Calculated properties

Within r2SCAN, the 193Ir Mössbauer spectrum of Ti2Fe2Ir2GaAl (P-4m2) is found to have a quadrupolar splitting for Ir of -0.23 mm/s, an EFG tensor eigenvalue Vzz for Ir of -1.31 ×10²¹ V/m² and a (Vxx − Vyy)/Vzz at the Ir site of 0.87.
Within r²SCAN+rVV10, Au-197 Moessbauer spectrometry of AuCs₅P₂ (P6₃/mmc) is found to have a quadrupolar splitting for Au of -6.74 mm/s, an EFG tensor eigenvalue Vzz for Au of -63.5 ×10²¹ V/m² and a (Vxx − Vyy)/Vzz at the Au site of 0.00.
The 197Au Mössbauer spectrum of Ba3Au2 (R-3) was studied in r2SCAN, where its quadrupolar splitting for Au equals -0.90 mm/s, its EFG tensor eigenvalue Vzz for Au equals -8.25 ×10²¹ V/m² and its (Vxx − Vyy)/Vzz at the Au site equals 0.38.
Within r2SCAN, Au-197 Moessbauer spectrometry of AuPtPdNi (P4mm) is found to have a quadrupolar splitting for Au of 0.12 mm/s, an EFG tensor eigenvalue Vzz for Au of 1.14 ×10²¹ V/m² and a (Vxx − Vyy)/Vzz at the Au site of 0.00.
Within r2SCAN, Ir-193 Moessbauer spectrometry of IrNiCaP₂ (I-4m2) is found to have a quadrupolar splitting for Ir of -0.89 mm/s, an EFG tensor eigenvalue Vzz for Ir of -5.79 ×10²¹ V/m² and a (Vxx − Vyy)/Vzz at the Ir site of 0.00.
Ir-193 Moessbauer spectrometry of Ir₂ZrBa₃O₉ (P6₃/mmc) was studied in r2SCAN, where its quadrupolar splitting for Ir equals 6.47 mm/s, its EFG tensor eigenvalue Vzz for Ir equals 42.0 ×10²¹ V/m² and its (Vxx − Vyy)/Vzz at the Ir site equals 0.00.
Within r2SCAN, Au-197 Moessbauer spectrometry of Au₂LaGe (P6₃/mmc) is found to have a quadrupolar splitting for Au of 0.32 mm/s, an EFG tensor eigenvalue Vzz for Au of 3.06 ×10²¹ V/m² and a (Vxx − Vyy)/Vzz at the Au site of 0.00.
Within r2SCAN, the 193Ir Mössbauer spectrum of Y2RhIrB2N2 (P-4m2) is found to have a quadrupolar splitting for Ir of 6.38 mm/s, an EFG tensor eigenvalue Vzz for Ir of 41.4 ×10²¹ V/m² and a (Vxx − Vyy)/Vzz at the Ir site of 0.00.
Au-197 Moessbauer spectrometry of AuCuCs₄P₂ (C2/m) was studied in r²SCAN+rVV10, where its quadrupolar splitting for Au equals -6.52 mm/s, its EFG tensor eigenvalue Vzz for Au equals -61.4 ×10²¹ V/m² and its (Vxx − Vyy)/Vzz at the Au site equals 0.07.
Within r2SCAN, Au-197 Moessbauer spectrometry of Al₄AuPd (P4/mmm) is found to have a quadrupolar splitting for Au of -0.17 mm/s.
Ir-193 Moessbauer spectrometry of Ir₂Rh₃Ca₂B₄ (Fmmm) was studied in r2SCAN, where its quadrupolar splitting for Ir equals 2.67 mm/s, its EFG tensor eigenvalue Vzz for Ir equals 17.3 ×10²¹ V/m² and its (Vxx − Vyy)/Vzz at the Ir site equals 0.14.
Ir-193 Moessbauer spectrometry of AlIr₂Hf₂ (Immm) was studied in r2SCAN, where its quadrupolar splitting for Ir equals 3.85 mm/s, its EFG tensor eigenvalue Vzz for Ir equals 21.8 ×10²¹ V/m² and its (Vxx − Vyy)/Vzz at the Ir site equals 0.96.
Au-197 Moessbauer spectrometry of AuLaSrO₃ (Cmcm) was studied in r2SCAN, where its quadrupolar splitting for Au equals -5.97 mm/s, its EFG tensor eigenvalue Vzz for Au equals -56.1 ×10²¹ V/m² and its (Vxx − Vyy)/Vzz at the Au site equals 0.11.
Ir-193 Moessbauer spectrometry of HgIrTi₆ (Pm-3) was studied in r2SCAN, where its quadrupolar splitting for Ir equals 0.01 mm/s, its EFG tensor eigenvalue Vzz for Ir equals 0.042 ×10²¹ V/m² and its (Vxx − Vyy)/Vzz at the Ir site equals 0.00.
Au-197 Moessbauer spectrometry of Au₂PtSc₅ (Pbam) was studied in r2SCAN, where its quadrupolar splitting for Au equals -3.68 mm/s, its EFG tensor eigenvalue Vzz for Au equals -31.9 ×10²¹ V/m² and its (Vxx − Vyy)/Vzz at the Au site equals 0.74.
Within r2SCAN, Au-197 Moessbauer spectrometry of AuAgBa₃ (P-1) is found to have a quadrupolar splitting for Au of -1.14 mm/s, an EFG tensor eigenvalue Vzz for Au of -10.5 ×10²¹ V/m² and a (Vxx − Vyy)/Vzz at the Au site of 0.40.
Au-197 Moessbauer spectrometry of AuCaSr₂N (P4/mmm) was studied in r²SCAN+rVV10, where its quadrupolar splitting for Au equals 0.80 mm/s, its EFG tensor eigenvalue Vzz for Au equals 7.59 ×10²¹ V/m² and its (Vxx − Vyy)/Vzz at the Au site equals 0.00.
Au-197 Moessbauer spectrometry of In₄AuBa (Cmcm) was studied in r2SCAN, where its quadrupolar splitting for Au equals -0.22 mm/s, its EFG tensor eigenvalue Vzz for Au equals -1.86 ×10²¹ V/m² and its (Vxx − Vyy)/Vzz at the Au site equals 0.84.
Within r2SCAN, Au-197 Moessbauer spectrometry of AuSc₃Ge₃ (C2/m) is found to have a quadrupolar splitting for Au of 1.34 mm/s, an EFG tensor eigenvalue Vzz for Au of 12.5 ×10²¹ V/m² and a (Vxx − Vyy)/Vzz at the Au site of 0.25.
Ir-193 Moessbauer spectrometry of PtIrMo₂ (Pmm2) was studied in r2SCAN, where its quadrupolar splitting for Ir equals 0.42 mm/s, its EFG tensor eigenvalue Vzz for Ir equals 2.44 ×10²¹ V/m² and its (Vxx − Vyy)/Vzz at the Ir site equals 0.81.
Au-197 Moessbauer spectrometry of AuNbB (Cmcm) was studied in r2SCAN, where its quadrupolar splitting for Au equals -0.33 mm/s, its EFG tensor eigenvalue Vzz for Au equals -3.00 ×10²¹ V/m² and its (Vxx − Vyy)/Vzz at the Au site equals 0.41.
Within r2SCAN, Ir-193 Moessbauer spectrometry of Pt₃IrZr₂Si₄ (P-4m2) is found to have a quadrupolar splitting for Ir of -2.32 mm/s, an EFG tensor eigenvalue Vzz for Ir of -15.1 ×10²¹ V/m² and a (Vxx − Vyy)/Vzz at the Ir site of 0.00.
Within r2SCAN, Au-197 Moessbauer spectrometry of AlAu₂Mg (P4/mmm) is found to have a quadrupolar splitting for Au of -0.10 mm/s, an EFG tensor eigenvalue Vzz for Au of -0.98 ×10²¹ V/m² and a (Vxx − Vyy)/Vzz at the Au site of 0.00.
Ir-193 Moessbauer spectrometry of Pt₃Ir (R-3m) was studied in r2SCAN, where its quadrupolar splitting for Ir equals 0.27 mm/s, its EFG tensor eigenvalue Vzz for Ir equals 1.73 ×10²¹ V/m² and its (Vxx − Vyy)/Vzz at the Ir site equals 0.00.
Within r2SCAN, Au-197 Moessbauer spectrometry of In₄AuPd₁₅ (P4/mmm) is found to have a quadrupolar splitting for Au of 0.12 mm/s, an EFG tensor eigenvalue Vzz for Au of 1.11 ×10²¹ V/m² and a (Vxx − Vyy)/Vzz at the Au site of 0.00.
The 193Ir Mössbauer spectrum of BaIrSb2 (R-3m) was studied in r²SCAN+rVV10, where its quadrupolar splitting for Ir equals 1.03 mm/s, its EFG tensor eigenvalue Vzz for Ir equals 6.67 ×10²¹ V/m² and its (Vxx − Vyy)/Vzz at the Ir site equals 0.00.
Ir-193 Moessbauer spectrometry of IrNb₅ (Cmmm) was studied in r2SCAN, where its quadrupolar splitting for Ir equals 4.29 mm/s, its EFG tensor eigenvalue Vzz for Ir equals 27.6 ×10²¹ V/m² and its (Vxx − Vyy)/Vzz at the Ir site equals 0.21.
Au-197 Moessbauer spectrometry of AuPt₆Mg₅ (Immm) was studied in r2SCAN, where its quadrupolar splitting for Au equals -1.14 mm/s, its EFG tensor eigenvalue Vzz for Au equals -10.7 ×10²¹ V/m² and its (Vxx − Vyy)/Vzz at the Au site equals 0.18.
Within r2SCAN, Au-197 Moessbauer spectrometry of Al₇Au₃Sc (R-3c) is found to have a quadrupolar splitting for Au of -0.68 mm/s, an EFG tensor eigenvalue Vzz for Au of -6.32 ×10²¹ V/m² and a (Vxx − Vyy)/Vzz at the Au site of 0.33.
Ir-193 Moessbauer spectrometry of Ir₂RhMn (I4/mmm) was studied in r2SCAN, where its quadrupolar splitting for Ir equals 0.58 mm/s, its EFG tensor eigenvalue Vzz for Ir equals 3.78 ×10²¹ V/m² and its (Vxx − Vyy)/Vzz at the Ir site equals 0.00.
Au-197 Moessbauer spectrometry of AuAgSe (P2₁) was studied in r²SCAN+rVV10, where its quadrupolar splitting for Au equals -3.18 mm/s, its EFG tensor eigenvalue Vzz for Au equals -28.4 ×10²¹ V/m² and its (Vxx − Vyy)/Vzz at the Au site equals 0.58.
The 193Ir Mössbauer spectrum of V2RuIr (Immm) was studied in r2SCAN, where its quadrupolar splitting for Ir equals 0.59 mm/s, its EFG tensor eigenvalue Vzz for Ir equals 3.76 ×10²¹ V/m² and its (Vxx − Vyy)/Vzz at the Ir site equals 0.35.